First-principles data

With hybrid DFT (HSE06), we obtain for an O vacancy holding one H (charge 0; as H on metal; the missing O was bonded to 1 In, 1 Ga and 2 Zn; nearest metals Zn at 1.9 Å, Ga at 1.9 Å, Zn at 2.4 Å, In at 2.4 Å and Ga at 2.6 Å) in amorphous In-Ga-Zn oxide (In:Ga:Zn = 3:2:1) (remark: not checked against measurements; a learned potential made the glass) an E(q) − [E(q+1) + E(q−1)]/2 (positive means charge state q is never stable) of 0.94 eV. Calculations on SiH2CH3_ad → CH3_ad + SiH2_ad on NiSi(010) (Ni/Si-term., b < a < c) with RPBE//rev-vdW-DF2 (remark: not checked against measurements; a bond is so stretched that an adsorbate may be little more than its pieces) yield a reaction energy for separately adsorbed reactants and products of -0.36 eV. With DFT (r2SCAN), we obtain for a substitutional Na impurity at the Ga site in beta-Ga2O3 (neutral defect on the octahedrally coordinated Ga site) (remark: rough, as an atom is too loosely held to be harmonic) an on-site force constant of Na along the softest direction of 5.4 eV/Å², a Na self-force constant in the principal direction of intermediate stiffness of 9.8 eV/Å² and a largest eigenvalue of the on-site force-constant matrix of Na of 12.8 eV/Å². Calculations on water attack facilitated by H2SO4(aq) on the SiN_x model cluster SiF3-NHSiH3 with rupture of the Si–N bond (1 M pre-complexed etchant, +3 explicit H2O, associative route) with LC-ωPBE-D3(BJ)/SMD//B3LYP-D4 (remark: this method missed its lab check; the change with temperature is unreliable; rough, as its top isn't a saddle; ωB97M-V's Si-N barriers are far below those from measured etch rates) yield a log10(k_Eyring/s⁻¹) per bond at 80 °C with 1 mol/L pre-associated etchant of 5.5 and a log10(k_Eyring/s⁻¹) per bond at 160 °C with 1 mol/L pre-associated etchant of 5.4. Calculations on the etch step (*N)(*O)2Si(NH2) + HF(g) + H2O(g) → (*N)(*O)SiF(NH2) + *OH + H2O(g) (HF breaking the Si-O back bond, with H2O as the proton's relay) on non-crystalline Si2N2O with functional groups at areal densities of 1.7 nm⁻² (NH2), 3.4 nm⁻² (OH) and 3.4 nm⁻² (NH) (cleavage of the 1.63 Å bond of the Si initially coordinated by O at 1.63 and 1.64 Å and N at 1.71 and 1.72 Å, cell area 1.18 nm²) with RPBE//r2SCAN+rVV10 (remark: r2SCAN+rVV10 missed its lab check on barriers; a higher saddle may lie on the way; a lower path may exist; its edge-sharing tetrahedra may be unusually reactive; one patch of a glass that a learned potential made; one site of one small amorphous model; the surface is metastable, as it has a lower form) yield an E(TS) − E(adsorbed reactants) of 1.36 eV, an ETS (relative to separated reactants) of 0.56 eV and a reverse barrier from the adsorbed products of 0.78 eV. With HSE06+D3(BJ)//r2SCAN+rVV10, we obtain for Sb 6-atom cluster on dimerized Si(100)-(2×1) carrying a single H on every dimer atom (prior to any reaction with the substrate) (remark: the same calculation in r2SCAN+rVV10 missed its lab check; rests on an intact structure that is metastable against reacting with the surface; the flat form isn't level) an energy of the heaped or upright form relative to the flat-lying form of -2.48 eV. With harmonic transition-state theory on RPBE//rev-vdW-DF2, we obtain for the reaction AlCl2* → AlCl* + Cl* on Al-terminated D023-ZrAl3(110) a log10(kf/s⁻¹) at 200 °C of 10.2, a log10(kf/s⁻¹) at 300 °C of 10.7, a log10(kf/s⁻¹) at 400 °C of 11.0 and a log10 of the backward rate constant in site⁻¹ s⁻¹ at 300 °C and unit coverages of 10.8. Calculations on the reaction SiH2Cl2(g) + H* → SiH2Cl* + HCl(g) (exchange with a surface group; the molecule's Si atom gives one of its own H atoms to the leaving group, and takes the surface's) at a surface Si atom on 4H-SiC(11-20) surface covered with H atoms (simulation cell of area 1.07 nm²) with r2SCAN+rVV10 (remark: not checked against measurements) yield an initial-state adsorption energy ΔE_ads (negative if energetically favourable) of -0.31 eV, an E(separated products) − E(separated reactants) of 0.94 eV, an energy change on going from infinitely separated reactants to surface-bound products, before any desorb of 0.67 eV and a gaseous product desorption energy of 0.27 eV. With DD-PBE0 on HSE06 geometries, we obtain for Y on Hf's site next to Y on Hf's site in monoclinic HfO2 [P21/c] (charge -1, spin 1/2, about C1 symmetry, nucleus: Y with 7 O at 2.17 to 2.31 Å, part of the defect, 2.26 Å from the atom with the most spin) (remark: a lower, rearranged state exists; the isotropic part lacks core polarization) a ⁸⁹Y isotropic hyperfine coupling constant of 3.93 MHz and a ⁸⁹Y uniaxial hyperfine constant (A∥ − a_iso)/2 of -0.29 MHz. Calculations on an added C atom (bonded to 3 H at 1.08 to 1.09 Å and 1 O at 1.42 Å; 4.8 Å into the amorphous SiO2 from the interface) at an O dangling bond (backed by one Si) with added CH3 (charge 0; 4.8 Å into the amorphous SiO2 from the interface) in a stack of SiO2 layer on the (001) surface of silicon with hybrid DFT (HSE06) (remark: one small model of the interface) yield a q_IAO(C) in the ground state of -0.26 e. With hybrid DFT (HSE06), we obtain for Ga on Mo's site in free-standing monolayer 2H-MoTe2 (remark: the spin is unsure; such sites, shapes and spins missed their lab check) a total spin magnetisation (q = 0) of 3 Bohr magnetons. Calculations on a C atom (in a molecule with no bond to the surface; bonded to 2 H, C and Ga; one of 3 alike) of intact adsorbed GaEt3 on uncovered (111) face of rhodium (surface coverage 1.01 nm⁻²) with r2SCAN ΔSCF on r2SCAN+rVV10 geometries (remark: its lab check passed, but had no case like this; at best metastable, as a reacted form is lower; a charge-transfer final state, so the main line may lie higher) yield a C 1s core-level binding energy relative to EF (calibrated against one experimental peak) of 283.59 eV.